Computed values

| Formula | Space group | System | Theory | Result | measured |
|---|---|---|---|---|---|
| Ca5Zn2O7 | C2/m | - | SevenNet-l3i5 (machine-learned potential) | lowest optical phonon at the zone centre (negative if imaginary) -143.0 cm⁻¹ | - |
| CsCl-type ruthenium monosilicide | Pm-3m | -1.5% strain applied along the [001] axis | DFT (PBEsol) | lowest optical phonon at the zone centre (negative if imaginary) 245.3 cm⁻¹ | - |
| ZnSe (zinc selenide) | P4/nmm | +1.5% (001) biaxial strain | PBEsol+D3(BJ)-ATM | lowest optical phonon at the zone centre (negative if imaginary) 75.96 cm⁻¹ | - |
| In3GaSe4 | Cmmm | on the lattice of In3GaTe4 | PET-MAD-S 1.6 (machine-learned potential) | lowest optical phonon at the zone centre (negative if imaginary) -94.49 cm⁻¹ | - |
| trigonal Te | P3121 | - | PBE+D3 | lowest optical phonon at the zone centre (negative if imaginary) 80.83 cm⁻¹ | - |
| cuprite (copper(I) oxide) | - | -1.5% strain applied along the [111] axis | PET-OMat-S (machine-learned potential) | lowest optical phonon at the zone centre (negative if imaginary) 30.63 cm⁻¹ | - |
| Hf4Si3Ge | P2/m | - | PET-MAD-S 1.6 (machine-learned potential) | lowest optical phonon at the zone centre (negative if imaginary) -132.7 cm⁻¹ | - |
| Al3PAs2 | P3m1 | - | revPBE+D3(BJ) | lowest optical phonon at the zone centre (negative if imaginary) 66.50 cm⁻¹ | - |
| ReMoO6 | P4mm | - | r2SCAN meta-GGA | lowest optical phonon at the zone centre (negative if imaginary) -30.60 cm⁻¹ | - |
| PbGe2SiO8 | P2 | with the lattice vectors of SnGe2SiO8 | DFT (PBE) | lowest optical phonon at the zone centre (negative if imaginary) 120.4 cm⁻¹ | - |
| TiO2 | P42/mnm | on the lattice of GeO2 | DFT-LDA | lowest optical phonon at the zone centre (negative if imaginary) -94.88 cm⁻¹; mean electronic relative permittivity 7.940; long-wavelength refractive index (mean over directions) 2.818 | unstrained TiO2 (rutile, P42/mnm): electronic permittivity = 7.37 (weighted mean over directions), refractive index = 2.9 (larger of the two principal indices) |
| TiNbAl2 | Pmmm | with the lattice vectors of TiWAl2 | MACE-MPA-0 (machine-learned potential) | lowest optical phonon at the zone centre (negative if imaginary) 123.7 cm⁻¹ | - |
| Ag2TaNbO6 | R3 | - | MACE-MPA-0 (machine-learned potential) | lowest optical phonon at the zone centre (negative if imaginary) 60.54 cm⁻¹ | - |
| GaAlP2 | P-4m2 | under an applied pressure of 1.5 GPa | r2SCAN meta-GGA | lowest optical phonon at the zone centre (negative if imaginary) 128.8 cm⁻¹ | - |
| BaSe3 (barium triselenide) | P-42_1m | +1.5% (001) biaxial strain | vdW-DF-cx | lowest optical phonon at the zone centre (negative if imaginary) 55.84 cm⁻¹ | - |
| CsCl-type cesium bromide | Pm-3m | -2.4% (110) biaxial strain | PET-OMAD-S (machine-learned potential) | lowest optical phonon at the zone centre (negative if imaginary) 64.01 cm⁻¹ | - |
| SnO | - | sheet, +2% biaxial strain in its plane | DFT (PBEsol) | lowest optical phonon at the zone centre (negative if imaginary) 103.3 cm⁻¹ | - |
| CaMnF4 | I4/mcm | -2.4% biaxial strain in the (001) plane | SevenNet-l3i5 (machine-learned potential) | lowest optical phonon at the zone centre (negative if imaginary) -79.22 cm⁻¹ | - |
| Hg2SeTe | P3m1 | +3% strain applied along the [11-20] axis | r2SCAN meta-GGA | lowest optical phonon at the zone centre (negative if imaginary) 15.40 cm⁻¹ | - |
| Sr3ZrTi2O9 | P-3m1 | - | WC | lowest optical phonon at the zone centre (negative if imaginary) 32.10 cm⁻¹ | - |
| Ga4Sb3P | P-43m | with the lattice vectors of In4Sb3P | DFT (PBE) | lowest optical phonon at the zone centre (negative if imaginary) 66.24 cm⁻¹ | - |
| Al3InAs4 | P-43m | - | DFT (PBE) | lowest optical phonon at the zone centre (negative if imaginary) 68.79 cm⁻¹; birefringence (extraordinary less ordinary index) 0.000 | - |
| ZnGeI6 | - | two-dimensional crystal | PET-OMAD-S (machine-learned potential) | lowest optical phonon at the zone centre (negative if imaginary) 35.03 cm⁻¹ | - |
| ω-zirconium | - | - | PET-MAD-S 1.6 (machine-learned potential) | lowest optical phonon at the zone centre (negative if imaginary) 110.6 cm⁻¹ | - |